{"formula": "Sn2IrEu", "sg": "Cmcm", "case": "(010) face, film 16.5 angstroms in thickness", "xc": "CHGNet 0.3.0 (machine-learned potential)", "surface energy [J/m²]": 0.3}
{"formula": "WO2", "sg": "Fm-3m", "case": "(110) face, film 5.2 angstroms in thickness", "experiment": "WO2 (P21/c): work function 4.95 eV", "xc": "DFT-r2SCAN", "work function [eV]": 4.2}
{"formula": "Ta3NbMo4", "sg": "P4/mmm", "case": "Hf substituting for Nb, 1 in 4", "xc": "DFT-HSE06", "substitution energy [eV]": 0.7}
{"formula": "AuScBaTe3", "sg": "P21/m", "case": "(010) face, film 13.0 angstroms in thickness", "xc": "DFT (LDA)", "electron affinity [eV]": 3.9}
{"formula": "baddeleyite-type TiO2", "sg": "P21/c", "case": "point defect Pd_Ti, sublattice concentration 1/8", "experiment": "undoped TiO2 (anatase, I41/amd): band gap 3.2 eV", "xc": "DFT-HSE06", "calculated widest gap near the Fermi level [eV]": 2.981, "calculated gap between filled and empty levels [eV]": 2.981}
{"formula": "Cd2SrGe2", "sg": "I4/mmm", "case": "(100) face, film 8.9 angstroms in thickness", "xc": "HISS", "remark": "doubtful: it includes the strain energy of another functional's geometry", "surface energy [J/m²]": 0.7}
{"formula": "CuNi2Hf", "sg": "I4/mmm", "case": "point defect Zr_Hf, sublattice concentration 1/8", "xc": "r2SCAN+rVV10", "substitution energy [eV]": 0.2}
{"formula": "Ga4PdPt3Ba2", "sg": "C222", "xc": "TM", "density of states within about 0.4 eV of the Fermi level [states/eV per atom]": 0.537}
{"formula": "Al6CuNi4Rh", "sg": "Amm2", "case": "point defect Ni_Al× (next to 6 Al, 6 Ni and 2 Rh), 24-atom cell, chemical potentials of the pure elements", "xc": "MACE-MPA-0 (machine-learned potential)", "defect formation energy [eV]": 1.1}
{"formula": "TiSe2", "sg": "Pca21", "xc": "SevenNet-l3i5+D3(BJ) (machine-learned potential)", "energy of formation [eV per atom]": -1.0}
{"formula": "Hg2MgSTeSe", "sg": "Cm", "xc": "DFT (LDA)", "remark": "doubtful: it includes the strain energy of another functional's geometry", "energy of formation [eV per atom]": -0.6}
{"formula": "Cr3Mo4", "sg": "P6/mmm", "xc": "r2SCAN+rVV10", "density of states within about 0.4 eV of the Fermi level [states/eV per atom]": 0.889}
{"formula": "TiLaPO", "sg": "P4/nmm", "xc": "PBEsol+DMFT", "largest lasting moment of a d shell in the paramagnet [μB]": 0.219, "largest instantaneous moment of a d shell [μB]": 1.617}
{"formula": "Zr3GaN", "sg": "Cmcm", "xc": "DFT-PBEsol", "density of states within about 0.4 eV of the Fermi level [states/eV per atom]": 0.604}
{"formula": "SrH4N2", "sg": "I41/amd", "case": "(001) face, film 13.6 angstroms in thickness", "xc": "PBEsol+D3(BJ)", "remark": "doubtful: it includes the strain energy of another functional's geometry", "surface energy [J/m²]": 0.6}
{"formula": "SnCa2O4", "sg": "Imma", "case": "point defect Bi_Sn, sublattice concentration 1/4", "xc": "SCAN", "remark": "doubtful: the moment doesn't fit the electron count, so bands are partly filled on this k-mesh", "net spin moment of the cell [μB]": 0.759, "largest spin moment on one atom [μB]": 0.120}
{"formula": "ScTbGe", "sg": "I4/mmm", "case": "(001) face, film 7.7 angstroms in thickness", "xc": "DFT-r2SCAN", "surface energy [J/m²]": 0.9}
{"formula": "Ni6Pt6CoFe", "sg": "Cm", "xc": "DFT-r2SCAN", "density of states within about 0.4 eV of the Fermi level [states/eV per atom]": 0.864, "spin polarisation near the Fermi level [%]": -57.08, "largest spin moment on one atom [μB]": 3.266, "energy of mixing from CoPt3Ni3 and FePt3Ni3 in the R3m structure [meV/atom]": -10.66}
{"formula": "Al3CrLa2", "sg": "P63/mmc", "xc": "DFT-PBEsol", "volume [Å³ per atom]": 21}
{"formula": "KRb4H5", "sg": "R-3m", "case": "(11-20) face, film 8.3 angstroms in thickness", "xc": "DFT-r2SCAN", "electron affinity [eV]": 0.5}
{"formula": "CuTaTi", "sg": "P4/nmm", "case": "(100) face, film 4.8 angstroms in thickness", "xc": "MACE-MPA-0 (machine-learned potential)", "surface energy [J/m²]": 2.0}
{"formula": "Cd2Sr3P4", "sg": "C2/m", "case": "(010) face, film 8.6 angstroms in thickness", "xc": "r2SCAN+D3(BJ)-ATM", "surface energy [J/m²]": 1.0}
{"formula": "BiInNi3", "sg": "P-6m2", "xc": "DFT-PBEsol", "lowest optical phonon at the zone centre (negative if imaginary) [cm⁻¹]": 62.46}
{"formula": "Al2Cu5Si", "sg": "I4/mmm", "case": "(100) face, film 3.8 angstroms in thickness", "xc": "MACE-MPA-0 (machine-learned potential)", "surface energy [J/m²]": 1.2}